Task: estimate the spline MEAM (force field) result for R8 silicon ((0001) biaxial strain, ε = -1%) (remark: doubtful: this method may have relaxed the cell to another structure than the given one).
Answer: lowest optical phonon frequency at Γ (imaginary shown as negative) 277.4 cm-1

Q: What does AM05 give for hcp Cd [P63/mmc] (+2% biaxial strain in the (0001) plane)?
A: The lowest optical phonon frequency at Γ (imaginary shown as negative) is 49.41 cm-1.

Task: estimate the DFT (PBEsol) result for cubic lithium bismuthide (under uniaxial strain of -1.5% in the [111] direction).
Answer: lowest optical phonon frequency at Γ (imaginary shown as negative) 169.5 cm-1

Task: estimate the PET-OMAD-S (machine-learned potential) result for Li2PbNBi [P4mm].
Answer: lowest optical phonon frequency at Γ (imaginary shown as negative) -82.39 cm-1

Task: estimate the MACE-MPA-0 (machine-learned potential) result for Pt4SiGe3 [Pm].
Answer: lowest optical phonon frequency at Γ (imaginary shown as negative) 27.27 cm-1

Task: estimate the PET-MAD-S 1.6 (machine-learned potential) result for PNbS5 [Pm] (remark: doubtful: it relaxed to a cell whose proportions differ from the given one's by over 8%).
Answer: lowest optical phonon frequency at Γ (imaginary shown as negative) 40.85 cm-1

Task: estimate the PBE+D3(BJ) result for HfSSe [P3m1].
Answer: lowest optical phonon frequency at Γ (imaginary shown as negative) 108.2 cm-1

Q: What does SevenNet-0 (machine-learned potential) give for LiInHf2O6 [R3]?
A: The lowest optical phonon frequency at Γ (imaginary shown as negative) is 100.3 cm-1.